compound; symmetry; system; functional; remark; result
S₂Se₂V₅; C2/m; -; r2SCAN meta-GGA; -; "shortest S–neighbor distance in the first coordination shell 2.320 angstrom; maximum first-shell S–neighbour separation r_max 2.480 angstrom"
orpiment (As₂S₃); -; -; r2SCAN+D3(BJ); -; "shortest S–neighbor distance in the first coordination shell 2.250 angstrom; maximum first-shell S–neighbour separation r_max 2.295 angstrom"
AlLaS₃; R3̄c; -; HSE06 hybrid DFT; doubtful: the cell's symmetry or starting geometry may have kept it from a lower structure; "shortest S–neighbor distance in the first coordination shell 2.398 angstrom; maximum first-shell S–neighbour separation r_max 2.398 angstrom"
S₄Sn₃Te₄Ti; C2; -; r2SCAN meta-GGA; -; "shortest S–neighbor distance in the first coordination shell 2.411 angstrom; maximum first-shell S–neighbour separation r_max 2.660 angstrom"
Cu2V2Se3S3; Pm; +1.5% uniaxial strain along [001]; r2SCAN+D3(BJ); doubtful; shortest S–neighbor distance in the first coordination shell 2.303 angstrom
S₃Ti; P2₁/m; -; HSE06+D3; -; "shortest S–neighbor distance in the first coordination shell 2.013 angstrom; maximum first-shell S–neighbour separation r_max 2.631 angstrom"